In2AlAs3 (P3m1), (11-20) surface, 8.5 Å film by DFT-PBE → mean nearest-neighbour (NN) spacing 2.560 Å, slab thickness between the outermost nuclei 7.188 Å, shortest nearest-neighbor distance 2.457 Å
Fe4Ni (C2/m, #12), (100) surface, 5.7 Å slab by DFT-PBEsol → mean nearest-neighbour (NN) spacing 2.372 Å, slab thickness between the outermost nuclei 4.667 Å, shortest nearest-neighbor distance 2.334 Å
orthorhombic FeSe2, (010) surface, 17.4 Å slab by DFT-r2SCAN (remark: doubtful) → mean nearest-neighbour (NN) spacing 2.339 Å, slab thickness between the outermost nuclei 15.95 Å, shortest nearest-neighbor distance 2.253 Å
Ni4GeSi (Pmn21), (010) surface, 5.0 Å film by DFT-PBEsol → mean nearest-neighbour (NN) spacing 2.284 Å, slab thickness between the outermost nuclei 4.253 Å, shortest nearest-neighbor distance 2.189 Å
ordered Mg0.8Cd0.2O (Immm, #71), (010) surface, 4.4 Å slab by DFT-PBE → mean nearest-neighbour (NN) spacing 2.144 Å, slab thickness between the outermost nuclei 2.748 Å, shortest nearest-neighbor distance 2.103 Å
hcp Y, (10-10) surface, 12.5 Å slab by DFT-r2SCAN → mean nearest-neighbour (NN) spacing 3.497 Å, slab thickness between the outermost nuclei 10.44 Å, shortest nearest-neighbor distance 3.441 Å
PbAl2HfO6 (P-3m1, #164), (11-20) surface, 7.0 Å slab by DFT-PBE → mean nearest-neighbour (NN) spacing 1.909 Å, slab thickness between the outermost nuclei 5.527 Å, shortest nearest-neighbor distance 1.712 Å
Y2CSe (R-3m), (11-20) surface, 3.7 Å film by DFT-PBEsol → mean nearest-neighbour (NN) spacing 2.359 Å, slab thickness between the outermost nuclei 2.541 Å, shortest nearest-neighbor distance 2.208 Å
GaAl2SbAs2 (I-4m2, #119), (100) surface, 4.2 Å slab by DFT-r2SCAN → mean nearest-neighbour (NN) spacing 2.433 Å, slab thickness between the outermost nuclei 3.926 Å, shortest nearest-neighbor distance 2.380 Å
CoPdGe2 (P2_1, #4), (100) surface, 4.8 Å slab by DFT-PBEsol → mean nearest-neighbour (NN) spacing 2.380 Å, slab thickness between the outermost nuclei 2.903 Å, shortest nearest-neighbor distance 2.373 Å
TiWTe8 (P422, #89), (110) surface, 9.1 Å slab by DFT-PBEsol → mean nearest-neighbour (NN) spacing 2.784 Å, slab thickness between the outermost nuclei 8.304 Å, shortest nearest-neighbor distance 2.751 Å
Bi2Te3 (R-3m, #166), 2D form, 1L by PBE+D3(BJ) → mean nearest-neighbour (NN) spacing 3.094 Å, distance between the outermost atomic planes 7.582 Å, unit-cell parameter a 4.349 Å